{"formula": "CH₃CH(CH₃)CH(CH₃)CH₃ adsorbed on the Ru (0001) facet", "xc": "rev-vdW-DF2", "remark": "this method missed its lab check", "energy of adsorption (negative = exothermic) [eV]": -0.69, "formation energy referenced to gas-phase CH₄ and H₂ [eV]": 2.47}